DFT results

With r2SCAN, we obtain for Ir3Se2Te4 [#12] (-0.75% [100] uniaxial strain) a lattice parameter a of 19.43 Å, a b of 3.946 Å, a c lattice constant of 5.301 Å, a density ρ of 10.18 g/cm^3, a mean NN distance of 2.572 Å and a minimum distance from Te to its nearest neighbors of 2.584 Å. Calculations on BaCaMnO4 [#107] with HSE06 yield a lattice parameter a of 3.797 Å, a c lattice constant of 12.82 Å, a density ρ of 5.327 g/cm^3, a mean NN distance of 2.072 Å, a minimum distance from Ca to its nearest neighbors of 2.446 Å and a largest Ca–ligand distance in the first coordination shell of 2.856 Å. Calculations on Fe6SnSi [R-3m] with PBEsol yield a lattice parameter a of 4.038 Å, a c lattice constant of 19.91 Å, a density ρ of 8.541 g/cm^3 and a mean NN distance of 2.360 Å. Calculations on ZrInSn [#63] with r2SCAN yield a lattice parameter a of 4.171 Å, a b of 15.58 Å, a c lattice constant of 4.199 Å, a density ρ of 7.903 g/cm^3 and a mean NN distance of 2.972 Å. With r²SCAN+D3(BJ), we obtain for GaAlNBi [#31] (+1.2% isotropic strain within the (010) plane) a lattice parameter a of 3.230 Å, a b of 9.357 Å, a c lattice constant of 5.313 Å, a density ρ of 6.613 g/cm^3, a mean NN distance of 2.129 Å and a minimum distance from N to its nearest neighbors of 1.875 Å. Calculations on TiV2C2 [#71] with r2SCAN yield a lattice parameter a of 3.000 Å, a b of 4.010 Å, a c lattice constant of 9.213 Å, a density ρ of 5.206 g/cm^3 and a mean NN distance of 2.037 Å. Calculations on Sr2La2NiW2O12 [#166] (external pressure of 5 GPa) with r2SCAN yield a lattice parameter a of 5.512 Å, a c lattice constant of 26.39 Å, a density ρ of 7.686 g/cm^3, a mean NN distance of 2.056 Å, a minimum distance from O to its nearest neighbors of 1.844 Å and a largest O–ligand distance in the first coordination shell of 1.986 Å. With PBEsol, we obtain for TiRhCoGe [#160] a lattice parameter a of 4.207 Å, a c lattice constant of 10.27 Å, a density ρ of 8.940 g/cm^3, a mean NN distance of 2.553 Å, a minimum distance from Co to its nearest neighbors of 2.543 Å and a largest Co–ligand distance in the first coordination shell of 2.587 Å. With r2SCAN, we obtain for Ta3TiRh4Cu16 [#215] (external pressure of 4 GPa) a lattice parameter a of 6.669 Å, a density ρ of 11.30 g/cm^3, a mean NN distance of 2.479 Å, a minimum distance from Ta to its nearest neighbors of 2.765 Å, a largest Ta–ligand distance in the first coordination shell of 2.877 Å and a volume change of -1.848 %. With r2SCAN, we obtain for Sc3VRu4 [R-3m] (-1.5% biaxial strain in the (0001) plane) a lattice parameter a of 4.378 Å, a c lattice constant of 22.13 Å, a density ρ of 8.003 g/cm^3, a mean NN distance of 2.657 Å, a minimum distance from Ru to its nearest neighbors of 2.644 Å and a largest Ru–ligand distance in the first coordination shell of 3.272 Å. Calculations on Co5Al [P-62m] (-2% biaxial strain in the (0001) plane) with PBEsol yield a lattice parameter a of 4.208 Å, a c lattice constant of 4.071 Å, a density ρ of 8.556 g/cm^3, a mean NN distance of 2.420 Å, a minimum distance from Al to its nearest neighbors of 2.429 Å and a largest Al–ligand distance in the first coordination shell of 2.484 Å. With PBEsol, we obtain for Cu2HgSiS2Se2 [#42] a lattice parameter a of 7.853 Å, a b of 7.898 Å, a c lattice constant of 10.54 Å, a density ρ of 5.868 g/cm^3 and a mean NN distance of 2.280 Å. Calculations on CdBr3 [C2] with PBEsol yield a lattice parameter a of 12.09 Å, a b of 6.295 Å, a c lattice constant of 8.825 Å, a density ρ of 4.157 g/cm^3, a mean NN distance of 2.581 Å and an interaxial angle β in the conventional cell of 123.1 deg. With r2SCAN, we obtain for CuWS4 [#13] (external pressure of 4 GPa) a lattice parameter a of 5.193 Å, a b of 6.879 Å, a c lattice constant of 5.854 Å, a density ρ of 5.966 g/cm^3, a mean NN distance of 2.286 Å and a minimum distance from Cu to its nearest neighbors of 2.318 Å. With r2SCAN, we obtain for Ca2La2Pd2CuAg [#8] (external pressure of 0.5 GPa) a lattice parameter a of 8.055 Å, a b of 8.888 Å, a c lattice constant of 5.957 Å, a density ρ of 6.142 g/cm^3, a mean NN distance of 2.903 Å and a minimum distance from Ca to its nearest neighbors of 3.055 Å. With r²SCAN+D3(BJ), we obtain for MgSn3O4 [P4mm] (at 2 GPa) a lattice parameter a of 3.804 Å, a c lattice constant of 8.961 Å, a density ρ of 5.690 g/cm^3, a mean NN distance of 2.114 Å, a minimum distance from Sn to its nearest neighbors of 2.186 Å and a largest Sn–ligand distance in the first coordination shell of 2.247 Å.